## clean (101̄0)-oriented GaN surface, O atom (bonded to 2 O) of intact adsorbed O3, coverage 1.01 per nm²
HSE06 ΔSCF on r2SCAN+rVV10 geometries results
remark: its lab check passed, but had no case like this; at best metastable, as a reacted form is lower; less sure, as electrons probably drifted into a level that the hole pulls down
O 1s core ionization energy (relative to the vacuum level of the surface with no adsorbate, calibrated using one experimental peak): 538.46 eV

## bare a-Al₂O₃, surface O atom (bonded to 2 Al, and to Al of the adsorbate; 0.3 Å below the adsorbate-free surface's top heavy atom) beside intact adsorbed AlCl3, coverage 0.90 per nm²
PBEsol ΔSCF on r2SCAN+rVV10 geometries results
remark: its lab check passed, but had no case like this; one small patch, and a learned potential made the glass; partly dissociated, with a bond stretched by over 18%; a bond of the surface opens
O 1s core ionization energy (relative to the vacuum level of the surface with no adsorbate, calibrated using one experimental peak): 537.45 eV
O 1s chemical shift referenced to the substrate's own O 1s line: 0.56 eV

## clean bixbyite Y₂O₃(111) surface, surface O atom (bonded to 3 Y, and to Hf of the adsorbate; 0.3 Å below the adsorbate-free surface's top heavy atom; one of 3 alike) beside reacted HfCl4 (split into Cl3Hf (on O and Y) and Cl (on Y)), coverage 0.52 per nm²
HSE06 ΔSCF on r2SCAN+rVV10 geometries results
remark: its lab check passed, but had no case like this; other products may be lower
O 1s core ionization energy (relative to the vacuum level of the surface with no adsorbate, calibrated using one experimental peak): 534.34 eV
O 1s chemical shift referenced to the substrate's own O 1s line: 0.59 eV

## clean CoSi₂(111) surface with Si–Co–Si trilayer termination, O atom (bonded to C and Ti, and to Si of the surface; one of 3 alike) of intact adsorbed Ti(OMe)4, coverage 0.91 per nm²
RPBE ΔSCF on r2SCAN+rVV10 geometries results
remark: its lab check passed, but had no case like this
O 1s binding energy (referenced to the Fermi level, calibrated to one measured line): 532.76 eV

## TiO₂(101) (anatase, clean surface), surface O atom (bonded to 2 Ti, and to In of the adsorbate; level with the adsorbate-free surface's top heavy atom) beside intact adsorbed InMe3, coverage 0.86 per nm²
HSE06 ΔSCF on r2SCAN+rVV10 geometries results
remark: its lab check passed, but had no case like this
O 1s core ionization energy (relative to the vacuum level of the surface with no adsorbate, calibrated using one experimental peak): 535.70 eV
O 1s chemical shift referenced to the substrate's own O 1s line: 0.06 eV

## clean wz-ZnO(101̄0) surface, surface O atom (bonded to 2 Zn, and to Si of the adsorbate; 0.2 Å above the adsorbate-free surface's top heavy atom) beside the adsorbed product of the step Si2Cl6 → SiCl3* + SiCl3* (SiCl3 = trichlorosilyl), coverage 0.75 per nm²
PBEsol ΔSCF on r2SCAN+rVV10 geometries results
remark: its lab check passed, but had no case like this; the product may have lower forms
O 1s core ionization energy (relative to the vacuum level of the surface with no adsorbate, calibrated using one experimental peak): 536.81 eV
O 1s chemical shift referenced to the substrate's own O 1s line: 1.20 eV

## amorphous Ta2O5 with 4.7 OH per nm², surface O atom (bonded to Ta; accepting an H bond from N; 0.4 Å below the adsorbate-free surface's top heavy atom) beside the adsorbed product of the step O-Zr(NMe2)3* + H2O → O-Zr(NMe2)2(OH)* + HNMe2 (earlier: Zr(NMe2)4 binds at O-H and loses NMe2 as HNMe2), coverage 0.79 per nm²
HSE06 ΔSCF on r2SCAN+rVV10 geometries results
remark: its lab check passed, but had no case like this; one small patch, and a learned potential made the glass; the surface is metastable, as it has a lower form; one NMe2 had taken a further hydrogen beforehand, which the equation doesn't show; the product may have lower forms
O 1s core ionization energy (relative to the vacuum level of the surface with no adsorbate, calibrated using one experimental peak): 534.38 eV
O 1s chemical shift referenced to the substrate's own O 1s line: -0.93 eV

## amorphous Al2O3 between TaN(001) electrodes with 4.8 more O per nm², O atom (bonded to 1 Ta at 1.86 Å and 1 Al at 1.91 Å with an angle of 109°; bonded to the added Ta; 4.1 Å into the amorphous Al2O3 from the electrode's outer plane) at Ta on Al's site (2.4 Å into the amorphous Al2O3 from the electrode's outer plane) in a stack
LAK ΔSCF on r2SCAN geometries results
remark: atoms' shifts narrowly missed their lab check; one small model of the interface; the stack has a lower, rebuilt form; the oxide's binding energies are probably too high
O 1s BE (vs. EF, calibrated to one measured line): 531.04 eV

## α-cristobalite SiO₂(101) slab with single (Q3) silanols at a coverage of 4.9 nm⁻², O atom (in C3H8O3V; bonded to H and V; donating an H bond to O) of the adsorbed product of the step O-VO(OiPr)2* + H2O → O-VO(OH)(OiPr)* + iPrOH (earlier: VO(OiPr)3 binds at O-H and loses OiPr as iPrOH), coverage 0.61 per nm²
r2SCAN ΔSCF on r2SCAN+rVV10 geometries results
remark: its lab check passed, but had no case like this; the product may have lower forms
O 1s core ionization energy (relative to the vacuum level of the surface with no adsorbate, calibrated using one experimental peak): 537.51 eV
O 1s chemical shift referenced to the substrate's own O 1s line: -0.46 eV
initial-state term of ΔEB(O 1s) relative to the substrate line: 0.23 eV
relaxation contribution to the O 1s chemical shift with respect to the substrate peak: -0.69 eV

## unfunctionalized (0001) face of hexagonal La₂O₃, surface O atom (bonded to O and 4 La; 2.1 Å below the adsorbate-free surface's top heavy atom) beside reacted SF6 (split into F4S (on La) and 2 × F (on La)), coverage 0.83 per nm²
HSE06 ΔSCF on r2SCAN+rVV10 geometries results
remark: its lab check passed, but had no case like this; other products may be lower; a little less sure, as it converged slowly
O 1s core ionization energy (relative to the vacuum level of the surface with no adsorbate, calibrated using one experimental peak): 536.25 eV

## TiN(111)/HfO₂(001)/TiN(111) heterostructure with HfO₂ in the monoclinic phase, O atom (bonded to 2 Hf at 2.15 to 2.17 Å and 3 Ti at 2.15 to 2.42 Å; 3.1 Å from the defect's centre; 1.4 Å outside the electrode's outer plane) at interstitial N (1.4 Å outside the electrode's outer plane) in a stack
r2SCAN ΔSCF results
remark: atoms' shifts narrowly missed their lab check; one small model of the interface; the oxide's binding energies are probably too high
O 1s BE (vs. EF, calibrated to one measured line): 531.80 eV

## amorphous HfO₂ surface at a coverage of 6.7 OH per nm², surface O atom (bonded to Hf, and to Nb of the adsorbate; accepting an H bond from O; level with the adsorbate-free surface's top heavy atom) beside intact adsorbed NbCl5, coverage 0.84 per nm²
PBEsol ΔSCF on r2SCAN+rVV10 geometries results
remark: its lab check passed, but had no case like this; one small patch, and a learned potential made the glass; a bond of the surface opens
O 1s core ionization energy (relative to the vacuum level of the surface with no adsorbate, calibrated using one experimental peak): 535.14 eV
O 1s chemical shift referenced to the substrate's own O 1s line: 0.63 eV

## hydroxylated (001) surface of monoclinic ZrO₂ with 7.5 bridging OH groups per nm², surface O atom (bonded to 2 Zr, and to Hf of the adsorbate; 0.8 Å below the adsorbate-free surface's top heavy atom; one of 2 alike) beside the adsorbed product of the step O-HfCl3* + H2O → O-HfCl2(OH)* + HCl (earlier: HfCl4 binds at O-H and loses Cl as HCl), coverage 0.93 per nm²
PBEsol ΔSCF on r2SCAN+rVV10 geometries results
remark: its lab check passed, but had no case like this; the product may have lower forms
O 1s core ionization energy (relative to the vacuum level of the surface with no adsorbate, calibrated using one experimental peak): 534.99 eV
O 1s chemical shift referenced to the substrate's own O 1s line: -0.14 eV

## bare, distorted (100) surface of cubic TaN, O atom (bonded to C, and to Ta of the surface; one of 4 alike) of intact adsorbed dicobalt hexacarbonyl tert-butylacetylene, coverage 0.65 per nm²
r2SCAN ΔSCF on r2SCAN+rVV10 geometries results
remark: its lab check passed, but had no case like this; the thin slab distorts; the surface is metastable, as it has a lower form; a lower magnetic state wasn't used; partly dissociated, with a bond stretched by over 18%; the slab is probably too thin, so it may be 0.4 eV off
O 1s binding energy (referenced to the Fermi level, calibrated to one measured line): 532.04 eV

## Si₀.₅Ge₀.₅(100) with OH and H coadsorbed at the Si and Ge sites, respectively, of every dimer, on alternate sides of the row, surface O atom (bonded to Si, and to Al of the adsorbate; level with the adsorbate-free surface's top heavy atom) beside the adsorbed product of the step O-H* + AlMe3 → O-AlMe2* + CH4, coverage 0.82 per nm²
PBEsol ΔSCF on r2SCAN+rVV10 geometries results
remark: its lab check passed, but had no case like this; one random arrangement of the alloy; the product may have lower forms
O 1s core ionization energy (relative to the vacuum level of the surface with no adsorbate, calibrated using one experimental peak): 535.41 eV

## (110) surface of tungsten with a 2×1 superstructure of oxygen in threefold hollows at half-monolayer coverage, O atom (in OH; bonded to H, and to 3 W of the surface) of the adsorbed product of the step H2O → OH* + H* (H2O dissociates at a bond to H), coverage 0.88 per nm²
RPBE ΔSCF on r2SCAN+rVV10 geometries results
remark: its lab check passed, but had no case like this; the product may have lower forms
O 1s binding energy (referenced to the Fermi level, calibrated to one measured line): 532.43 eV